Calculated properties

Calculations on Bi2InPd6(10-10) surface (space group No. 189) (13.0 Å film) with HSE06 yield a calculated VBM–CBM gap of 0.00 eV. With HSE12, we obtain for AlNTi3 (space group No. 166) a calculated VBM–CBM gap of 0.00 eV.